Calculated properties

With DFT (r2SCAN), we obtain for CsTi2SbO6 (R3) a density of 4.12 g/cm³, an energy above competing phases of 20 meV/atom and a cohesive energy of 5.60 eV/atom.